DFT results

Task: estimate the hybrid DFT (HSE06) result for a (100) slab of Pt2AgZn2 (ca. 7 Å thick, in the ordered crystal's own setting, outermost Pt sites occupied by Ni).
Answer: density of states within about 0.2 eV of the Fermi level 0.301 states/eV per atom

Q: What does DFT-LDA give for the (001) surface of NiHfAs2 [Pnma, #62] (6.5 Å thick film)?
A: The density of states within about 0.2 eV of the Fermi level is 0.606 states/eV per atom.

Task: estimate the r2SCAN+SOC result for the (110) surface of MgScRhPd [F-43m] (11.2 Å film).
Answer: density of states within about 0.2 eV of the Fermi level 0.466 states/eV per atom

Q: What does DFT (r2SCAN) give for the (010) surface of Ta4Pd [Fmmm, #69] (4.5 Å thick film)?
A: The density of states within about 0.2 eV of the Fermi level is 0.899 states/eV per atom.